Rb6I5 [C2/m, monoclinic] was studied in r²SCAN+rVV10, where its effective mass of electrons at an angle of 2° to the crystallographic a axis equals 1.3 m_0, its effective electron mass at 2° to the ab-plane normal equals 2.6 m_0 and its b-axis electron effective mass equals 3.5 m_0.
Within DFT (r2SCAN), RhAs2O6 [C2/m, monoclinic] is found to have an electron effective mass along a direction 18° from [101] of 0.63 m_0, a b-axis electron effective mass of 1.8 m_0 and an electron effective mass along a direction 14° from [10−1] of 14 m_0.
Within r²SCAN+U, MgVO3 [P-1, triclinic] is found to have an effective electron mass at 9° to the c direction of 5.1 m_0, an electron effective mass along a direction 19° from [11−1] of 26 m_0 and an effective electron mass at 16° to the b* axis of 38 m_0.
Li2IrO3 [P-1, triclinic] was studied in DFT (r2SCAN), where its electron effective mass along a direction 15° from [101] equals 3.0 m_0, its effective electron mass at 5° to the b* axis equals 7.6 m_0 and its electron effective mass along a direction 13° from [10−1] equals 22 m_0.